Simulation summary

* GaN:La (8.33 cat%), layered hexagonal structure with the layers fixed flat, epitaxial constraint: wurtzite-phase (0001), biaxial strain -3%, single quasirandom configuration, Ga44La4N48: HSE06 on r²SCAN+rVV10 geometries (remark: not checked against measurements) energy relative to the wurtzite film 534.0 meV per formula unit
* AlN:Sc (41.7 cat%), layered hexagonal structure with the layers fixed flat, epitaxial constraint: wurtzite-phase (0001), biaxial strain 0%, single quasirandom configuration, Al28Sc20N48: PBEsol (remark: not checked against measurements) energy relative to the wurtzite film 121.9 meV per formula unit
* layered hexagonal (held flat) AlN with Mg on 16.7% of the cation sites and Ta on 8.33% of the cation sites, clamped to the wurtzite phase's (0001) plane at 0% biaxial strain, one quasi-random Al36Mg8Ta4N48 cell: HSE06 on r²SCAN+rVV10 geometries (remark: not checked against measurements) energy relative to the wurtzite film 318.0 meV per formula unit
* layered hexagonal (held flat) Al0.67Sc0.33N with La on 16.7% of the cation sites, clamped to the wurtzite phase's (0001) plane at +2% biaxial strain, one quasi-random Al24Sc16La8N48 cell: LDA (remark: not checked against measurements) energy relative to the wurtzite film 141.4 meV per formula unit
* GaN:Gd (8.33 cat%), layered hexagonal structure with the layers fixed flat, epitaxial constraint: wurtzite-phase (0001), biaxial strain +3%, single quasirandom configuration, Ga44Gd4N48: r²SCAN+rVV10 (remark: not checked against measurements) energy relative to the wurtzite film 380.5 meV per formula unit
* ZnO:Mg (50 cat%), layered hexagonal structure with the layers fixed flat, epitaxial constraint: wurtzite-phase (0001), biaxial strain 0%, single quasirandom configuration, Zn24Mg24O48: HSE06 on r²SCAN+rVV10 geometries (remark: not checked against measurements) energy relative to the wurtzite film 206.7 meV per formula unit
* GaN:Y (33.3 cat%), layered hexagonal structure with the layers fixed flat, epitaxial constraint: wurtzite-phase (0001), biaxial strain 0%, single quasirandom configuration, Ga32Y16N48: HSE06 on r²SCAN+rVV10 geometries (remark: not checked against measurements) energy relative to the wurtzite film 326.8 meV per formula unit
* layered hexagonal (held flat) GaN with In on 33.3% of the cation sites, clamped to the wurtzite phase's (0001) plane at 0% biaxial strain, one quasi-random Ga32In16N48 cell: LDA (remark: not checked against measurements) energy relative to the wurtzite film 524.3 meV per formula unit
* GaN:B (8.33 cat%), layered hexagonal structure with the layers fixed flat, epitaxial constraint: wurtzite-phase (0001), biaxial strain +3%, single quasirandom configuration, Ga44B4N48: r²SCAN+rVV10 (remark: not checked against measurements) energy relative to the wurtzite film 384.5 meV per formula unit
* layered hexagonal (held flat) Al0.75Sc0.25N with La on 16.7% of the cation sites, clamped to the wurtzite phase's (0001) plane at -2% biaxial strain, one quasi-random Al28Sc12La8N48 cell: HSE06 on r²SCAN+rVV10 geometries (remark: not checked against measurements) energy relative to the wurtzite film 379.7 meV per formula unit
* layered hexagonal (held flat) AlN with Sc on 25% of the cation sites, clamped to the wurtzite phase's (0001) plane at 0% biaxial strain, one quasi-random Al36Sc12N48 cell: HSE06 on r²SCAN+rVV10 geometries (remark: not checked against measurements) energy relative to the wurtzite film 280.0 meV per formula unit
* layered hexagonal (held flat) ZnO, clamped to the wurtzite phase's (0001) plane at 0% biaxial strain: RPA@r²SCAN on r²SCAN+rVV10 geometries (remark: not checked against measurements) energy relative to the wurtzite film 278.1 meV per formula unit
* AlN:Lu (8.33 cat%), layered hexagonal structure with the layers fixed flat, epitaxial constraint: wurtzite-phase (0001), biaxial strain +1%, single quasirandom configuration, Al44Lu4N48: r2SCAN (remark: not checked against measurements) energy relative to the wurtzite film 335.0 meV per formula unit
* GaN:Sc (25 cat%), layered hexagonal structure with the layers fixed flat, epitaxial constraint: wurtzite-phase (0001), biaxial strain -2%, single quasirandom configuration, Ga36Sc12N48: HSE06 on r²SCAN+rVV10 geometries (remark: not checked against measurements) energy relative to the wurtzite film 507.6 meV per formula unit
* layered hexagonal (held flat) AlN with Sc on 16.7% of the cation sites, clamped to the wurtzite phase's (0001) plane at -1% biaxial strain, one quasi-random Al40Sc8N48 cell: PBEsol (remark: not checked against measurements) energy relative to the wurtzite film 364.3 meV per formula unit
* GaN:Sc (8.33 cat%), layered hexagonal structure with the layers fixed flat, epitaxial constraint: wurtzite-phase (0001), biaxial strain +3%, single quasirandom configuration, Ga44Sc4N48: r2SCAN (remark: not checked against measurements) energy relative to the wurtzite film 372.7 meV per formula unit
* GaN:B (16.7 cat%), layered hexagonal structure with the layers fixed flat, epitaxial constraint: wurtzite-phase (0001), biaxial strain +1%, single quasirandom configuration, Ga40B8N48: LDA (remark: not checked against measurements) energy relative to the wurtzite film 413.6 meV per formula unit
* layered hexagonal (held flat) Al0.67Sc0.33N with B on 8.33% of the cation sites, clamped to the wurtzite phase's (0001) plane at -2% biaxial strain, one quasi-random Al28Sc16B4N48 cell: PBEsol (remark: not checked against measurements) energy relative to the wurtzite film 234.1 meV per formula unit
* (Mg, Ta) co-doped layered hexagonal AlN with 25% Mg and 12.5% Ta on the cation sites, layers held flat, epitaxial constraint: wurtzite-phase (0001), biaxial strain +3%, single quasirandom configuration, Al30Mg12Ta6N48: HSE06 on r²SCAN+rVV10 geometries (remark: not checked against measurements) energy relative to the wurtzite film 55.0 meV per formula unit
* AlN:Y (16.7 cat%), layered hexagonal structure with the layers fixed flat, epitaxial constraint: wurtzite-phase (0001), biaxial strain 0%, single quasirandom configuration, Al40Y8N48: LDA (remark: not checked against measurements) energy relative to the wurtzite film 364.3 meV per formula unit
* layered hexagonal (held flat) Al0.67Sc0.33N with Ga on 8.33% of the cation sites, clamped to the wurtzite phase's (0001) plane at +1% biaxial strain, one quasi-random Al28Sc16Ga4N48 cell: r²SCAN+rVV10 (remark: not checked against measurements) energy relative to the wurtzite film 183.5 meV per formula unit
* layered hexagonal (held flat) Al0.75Sc0.25N with Ga on 16.7% of the cation sites, clamped to the wurtzite phase's (0001) plane at -3% biaxial strain, one quasi-random Al28Sc12Ga8N48 cell: r²SCAN+rVV10 (remark: not checked against measurements) energy relative to the wurtzite film 572.1 meV per formula unit
* layered-hexagonal GaN with zero layer buckling imposed, epitaxial constraint: wurtzite-phase (0001), biaxial strain -2%: r²SCAN+rVV10 (remark: not checked against measurements) energy relative to the wurtzite film 705.4 meV per formula unit
* GaN:Sc (33.3 cat%), layered hexagonal structure with the layers fixed flat, epitaxial constraint: wurtzite-phase (0001), biaxial strain +2%, single quasirandom configuration, Ga32Sc16N48: HSE06 on r²SCAN+rVV10 geometries (remark: not checked against measurements) energy relative to the wurtzite film 228.9 meV per formula unit
* AlN:Lu (33.3 cat%), layered hexagonal structure with the layers fixed flat, epitaxial constraint: wurtzite-phase (0001), biaxial strain -2%, single quasirandom configuration, Al32Lu16N48: r2SCAN (remark: not checked against measurements) energy relative to the wurtzite film 458.8 meV per formula unit
* AlN:In (33.3 cat%), layered hexagonal structure with the layers fixed flat, epitaxial constraint: wurtzite-phase (0001), biaxial strain 0%, single quasirandom configuration, Al32In16N48: r2SCAN (remark: not checked against measurements) energy relative to the wurtzite film 519.7 meV per formula unit
* Al0.67Sc0.33N:La (8.33 cat%), layered hexagonal structure with the layers fixed flat, epitaxial constraint: wurtzite-phase (0001), biaxial strain +2%, single quasirandom configuration, Al28Sc16La4N48: LDA (remark: not checked against measurements) energy relative to the wurtzite film 155.0 meV per formula unit
* Al0.75Sc0.25N:Y (8.33 cat%), layered hexagonal structure with the layers fixed flat, epitaxial constraint: wurtzite-phase (0001), biaxial strain +1%, single quasirandom configuration, Al32Sc12Y4N48: PBEsol (remark: not checked against measurements) energy relative to the wurtzite film 171.7 meV per formula unit
* (Zn, Si) co-doped layered hexagonal AlN with 8.33% Zn and 8.33% Si on the cation sites, layers held flat, epitaxial constraint: wurtzite-phase (0001), biaxial strain +2%, single quasirandom configuration, Al40Zn4Si4N48: LDA (remark: not checked against measurements) energy relative to the wurtzite film 281.7 meV per formula unit
* Al0.67Sc0.33N:B (16.7 cat%), layered hexagonal structure with the layers fixed flat, epitaxial constraint: wurtzite-phase (0001), biaxial strain +1%, single quasirandom configuration, Al24Sc16B8N48: HSE06 on r²SCAN+rVV10 geometries (remark: not checked against measurements) energy relative to the wurtzite film 183.0 meV per formula unit
* GaN:La (16.7 cat%), layered hexagonal structure with the layers fixed flat, epitaxial constraint: wurtzite-phase (0001), biaxial strain -2%, single quasirandom configuration, Ga40La8N48: r2SCAN (remark: not checked against measurements) energy relative to the wurtzite film 433.7 meV per formula unit
* Al0.75Sc0.25N:La (8.33 cat%), layered hexagonal structure with the layers fixed flat, epitaxial constraint: wurtzite-phase (0001), biaxial strain -2%, single quasirandom configuration, Al32Sc12La4N48: r²SCAN+rVV10 (remark: not checked against measurements) energy relative to the wurtzite film 474.7 meV per formula unit